| Crystal | System | Method | Remark | Gibbs energy barrier at 25 °C (largest rise from the reactants or any minimum reached first) [kJ/mol] | Log10 of the Eyring rate per bond in s⁻¹ (25 °C, 1 mol/L of etchant) |
|---|---|---|---|---|---|
| Y–O bond cleavage in Y(OH)F(H2O)-OY(OH)2(H2O) (a cluster model of Y2O3) by OH⁻ in aqueous solution | 3 extra explicit H2O, [etchant] = 1 M, hydrolysis pathway | ωB97M-V/C-PCM//B3LYP-D4 | this method missed its lab check; the metal has fewer neighbors than in many solids, so may react far more easily than its film; the metal may hold too few waters; ωB97M-V's barriers on metals are below measured ones; forms with a further bridge, which can be much lower, were left out | 33.6 | 6.9 |
| aqueous OH⁻ cleaving the Si-Si bond of Si(OH)3-SiH2BH3⁻ (boron-doped Si, cluster model) | 3 added explicit waters, c(etchant) = 1 mol/L, along the associative path | PBE0-D3(BJ)/SMD//B3LYP-D4 | this method missed its lab check; continuum solvation is poor at so high a charge | 84.5 | -2.0 |